DFT results

1. Ti2AlC in P63/mmc, Be diffusing interstitially: r2SCAN magnetic moment of Be (at the transition state) 0 μB, relaxation volume (at the transition state) 6.1 Å³, shortest Be-Al distance (at the transition state) 2.17 Å, shortest Be-Ti distance (at the transition state) 2.54 Å